[ωB97X-D3(BJ)] the product complex of the gas-phase abstraction Cu(P(CH3)3)Cp + O → Cu(P(CH2)(CH3)2)Cp + OH, triplet: molar entropy at 298 K and 1 bar referenced to the isolated reactants = -90.4 J/(mol K), bond length d_Cu–O of the additional bond between the two reacting species = 1.88 angstrom, Mayer bond order (MBO) of the additional Cu–O bond linking the reactants = 0.87, overall charge on the first reactant's atoms by Hirshfeld (stockholder) partitioning = 0.51 e, excess of spin-up over spin-down electrons on the first reactant's atoms = 1.87